Simulation summary

When NH3 adsorbed on Mo/N-terminated β-Mo2N(001) is calculated with detailed balance with unit sticking on optB88-vdW//rev-vdW-DF2 (remark: the same calculation in rev-vdW-DF2 missed its lab check on binding energies; the program warned about an electronic state), the log10 of the desorption rate constant in s⁻¹ at 200 °C is 2.5, the log10 of the desorption rate constant in s⁻¹ at 300 °C is 4.7 and the log10 of the desorption rate constant in s⁻¹ at 400 °C is 6.2.
We ran detailed balance with unit sticking on optB88-vdW//rev-vdW-DF2 on CH3CN adsorbed on the Ni/Si termination of NiSi(111) (remark: the same calculation in rev-vdW-DF2 missed its lab check on binding energies) and found that its log10 of the desorption rate constant in s⁻¹ at 200 °C is -1.0, its log10 of the desorption rate constant in s⁻¹ at 300 °C is 2.3 and its log10 of the desorption rate constant in s⁻¹ at 400 °C is 4.5.